First-principles data

Within DFT (r2SCAN), AgCu2Sc3Se6(10-10) surface (P31m) is found to have a surface energy per unit area of 0.55 J/m^2.
Ta2W3Ge2Si8 (I4/mmm) was studied in r²SCAN+rVV10, where its mass per unit volume equals 10.11 g cm⁻³, its decomposition energy (negative if stable) equals 67 meV atom⁻¹, its cohesive energy per atom equals 6.19 eV per atom and its DOS at EF equals 0.17 per eV per atom.
Within r²SCAN, from the Fermi surface, TiIr (P4/mmm) is found to have a direction-averaged plasma frequency of 6.19 eV.
GdBiFe2O6 (Pmn2_1) was studied in HSE06, on the structure from r²SCAN, of the electrons alone, at long wavelengths, where its HSE06-calculated refractive-index anisotropy Δn equals 0.022 and its HSE06 refractive index equals 2.451.
Within DFT (r2SCAN), La3Ti2Ge2Si2N11 (Pba2) is found to have a total magnetic moment per atom of 0.00 μ_B/atom.
CaCu2Ga(310) surface (Pna2_1) was studied in DFT (r2SCAN), where its surface energy per unit area equals 1.13 J/m^2.
ThNb3O6 (P6_322) was studied in DFT (r2SCAN), where its mass per unit volume equals 7.59 g cm⁻³, its decomposition energy (negative if stable) equals 137 meV atom⁻¹, its cohesive energy per atom equals 7.06 eV per atom and its DOS at EF equals 0.43 per eV per atom.
Sc3C4 (I4/m) was studied in DFT-PBEsol, where its average volume per atom equals 11.8 A^3/atom.
Within r²SCAN+rVV10, Na4Ca2H (P-3m1) is found to have a mass per unit volume of 1.27 g cm⁻³ and a cohesive energy per atom of 1.66 eV per atom.
IrCuAl3 (P3m1) was studied in Meep, on r²SCAN, where its wire-grid polarizer extinction ratio at 365 nm equals 29.8 dB and its wire-grid transmittance T at λ = 365 nm equals 65 %.
Within r²SCAN+U, MnPtO4 (P2/c) is found to have a mass per unit volume of 8.75 g cm⁻³.
Within DFT (r2SCAN), MnSiN2 (Pna21) (temperature: 300) (remark: without scattering by spins) is found to have a largest principal value of the r2SCAN BTE lattice thermal conductivity tensor at 300 K of 44.34 W/m-K, a r2SCAN-BTE orientationally averaged lattice thermal conductivity at 300 K in the isotopically pure limit of 43.81 W/m-K, a κL along a at 300 K (BTE, r2SCAN) of 44.34 W/m-K, a r2SCAN lattice thermal conductivity κL in the b direction at 300 K from the phonon Boltzmann equation of 42.62 W/m-K and a c-axis phonon thermal conductivity κph at T = 300 K (Boltzmann transport equation, r²SCAN meta-GGA) of 44.20 W/m-K.
ordered Cd0.8Zn0.2Te (R3m) was studied in HSE06+D3, where its formation energy equals -0.47 eV per atom.
Within hybrid DFT (HSE06), IrBO3 (P6_322) is found to have a theoretical band gap of 3.25 eV.
The (100) surface of rock-salt LaP (Fm-3m) was studied in DFT (r2SCAN), where its surface energy per unit area equals 0.66 J/m^2.
Within r²SCANh, LaAlTiSnO6 (R3) (remark: without LO-TO splitting) is found to have an ω_max(Γ) of 805 cm^-1.
Ca3LaHfTaO9(10-2) surface (P2_1/c) was studied in DFT (r2SCAN), where its surface energy per unit area equals 1.29 J/m^2.
SrOs3RhB4 (P-1) was studied in DFT (r2SCAN), where its average volume per atom equals 12.8 A^3/atom.
Cs3NiO3 (P-1) was studied in r²SCAN+U, where its mass per unit volume equals 4.94 g cm⁻³ and its decomposition energy (negative if stable) equals -15 meV atom⁻¹.
K3Bi3Ti4V2O18 (P2) was studied in a switching path (energies and Berry phases in r²SCAN), where its intrinsic coercive electric field Ec equals 20.7 MV/cm.
Re3IrSi4 (R3) was studied in DFT (r2SCAN), where its bulk modulus B equals 246 GPa.
Within DFT (r2SCAN), Hf3ZrNb2Al2 (Pm) is found to have an average volume per atom of 19.4 A^3/atom.
Within DFT (r2SCAN), CaAl3 (P6_3/mmc) is found to have a formation energy of -0.26 eV per atom.
Lu5Zr3Co16 (P-43m) was studied in DFT (r2SCAN), where its formation energy equals -0.20 eV per atom.
HgCdAs4 (F222) was studied in r²SCAN+rVV10, with independent particles, where its k (film, λ = 365 nm) equals 2.60 and its refractive index n of the film at 365 nm equals 3.12.
Li4Mg2AlSi (P-4m2) was studied in DFT (r2SCAN), where its r2SCAN square-wire resistivity ρ (w = 8 nm, T = 300 K) equals 25.8 micro-ohm cm and its weight resistivity due to phonon scattering (T = 300 K) equals 21.3 μΩ cm g/cm³.
rock salt hafnium carbide (Fm-3m) was studied in DFT (r2SCAN), where its formation energy equals -1.10 eV per atom. In the lab, it shows a formation enthalpy of -1.086 eV/atom.
Within hybrid DFT (HSE06), CdBe5Se6 (Cm) is found to have a theoretical band gap of 3.39 eV.
Ge5P12Te5 (Pm) was studied in r²SCAN+rVV10, where its formation energy equals 0.01 eV per atom.
Within r²SCAN+rVV10, RaBa11Te4O24 (I4_1/a) (temperature: 300) is found to have a largest principal value of the r2SCAN BTE lattice thermal conductivity tensor at 300 K of 0.80 W/m-K, a r2SCAN-BTE orientationally averaged lattice thermal conductivity at 300 K in the isotopically pure limit of 0.75 W/m-K, a four-phonon contribution to the total scattering rate of heat-carrying phonons at 300 K (BTE, r2SCAN) of 13.5 %, a phonon mean free path at which the normalized cumulative κL reaches 0.5 (BTE with r2SCAN, T = 300 K) of 11.9 nm, a κL along a at 300 K (BTE, r2SCAN) of 0.80 W/m-K and a r2SCAN lattice thermal conductivity κL in the b direction at 300 K from the phonon Boltzmann equation of 0.80 W/m-K.
Within hybrid DFT (HSE06), Hf7TiO16 (P1) is found to have a total magnetic moment per atom of 0.00 μ_B/atom.
Within DFT (r2SCAN), gadolinium titanium niobate(001) surface (Pna2_1) is found to have a surface energy per unit area of 1.26 J/m^2.